| Compound | Space group | Case | Functional | Result |
|---|---|---|---|---|
| molybdenum mononitride | P6_3/mmc | lanthanum atom occupying a molybdenum lattice site (LaMo) (site 1 of 2), 1 in 16 | DFT-LDA | near-Fermi-level density of states (DOS, window half-width ≈ 0.4 eV) 0.415 states/eV per atom |
| Y3PbGeSi2 | P-1 | - | SOGGA | near-Fermi-level density of states (DOS, window half-width ≈ 0.4 eV) 0.461 states/eV per atom |
| Rh3NiGa2 | P4/mmm | - | DFT (r2SCAN) | near-Fermi-level density of states (DOS, window half-width ≈ 0.4 eV) 0.513 states/eV per atom; spin polarization near the Fermi level -51.56 %; maximum local spin moment 1.029 μ_B |
| dihafnium silicide | I4/mcm | - | WC | near-Fermi-level density of states (DOS, window half-width ≈ 0.4 eV) 0.421 states/eV per atom |
| Ba2MgAu3Ge4 | P-4m2 | bismuth atom occupying a germanium lattice site (BiGe) (site 1 of 3), 1 in 16 | hybrid DFT (HSE06) | near-Fermi-level density of states (DOS, window half-width ≈ 0.4 eV) 0.311 states/eV per atom |
| pentaniobium trisilicide | P6_3/mcm | hafnium atom occupying a niobium lattice site (HfNb) (8-fold site), 10% Hf | DFT (PBEsol) | near-Fermi-level density of states (DOS, window half-width ≈ 0.4 eV) 0.743 states/eV per atom |
| Hf4InTe8 | R-3m | - | optB86b-vdW | near-Fermi-level density of states (DOS, window half-width ≈ 0.4 eV) 0.366 states/eV per atom |
| Sc6NiZn5 | Cmmm | neutral Sc vacancy (next to 1 Ni, 6 Sc and 7 Zn), 36-atom cell | r2SCAN+rVV10 | near-Fermi-level density of states (DOS, window half-width ≈ 0.4 eV) 0.686 states/eV per atom |
| SrIrZnO5 | C2/c | Cu substituting for Zn, 1 in 4 | DFT (r2SCAN) | near-Fermi-level density of states (DOS, window half-width ≈ 0.4 eV) 0.265 states/eV per atom; spin polarization near the Fermi level 25.96 %; total magnetization of the cell 10.69 μ_B; maximum local spin moment 1.215 μ_B |
| FeAlSi | I4mm | - | AM05 | near-Fermi-level density of states (DOS, window half-width ≈ 0.4 eV) 0.441 states/eV per atom; spin polarization near the Fermi level -20.42 %; maximum local spin moment 0.926 μ_B |
| WCrMn4 | F-43m | antimony atom occupying a chromium lattice site (SbCr), 1 in 4 | DFT-LDA | near-Fermi-level density of states (DOS, window half-width ≈ 0.4 eV) 1.363 states/eV per atom |
| Ta2NbW3 | Cmmm | neutral tantalum on the niobium site (TaNb), 36-atom cell | DFT (PBEsol) | near-Fermi-level density of states (DOS, window half-width ≈ 0.4 eV) 0.701 states/eV per atom |
| Ti3Ru3IrPt2Sn3 | Imm2 | - | DFT-LDA | near-Fermi-level density of states (DOS, window half-width ≈ 0.4 eV) 0.430 states/eV per atom |
| Sr2Cu4AlGe3 | P-4m2 | - | optB88-vdW | near-Fermi-level density of states (DOS, window half-width ≈ 0.4 eV) 0.416 states/eV per atom |
| ZnCo5Al3Si6 | P31m | far pair | DFT (r2SCAN) | near-Fermi-level density of states (DOS, window half-width ≈ 0.4 eV) 0.201 states/eV per atom |
| VCrB2 | Amm2 | neutral V vacancy, 28-atom cell | DFT (PBEsol) | near-Fermi-level density of states (DOS, window half-width ≈ 0.4 eV) 0.432 states/eV per atom |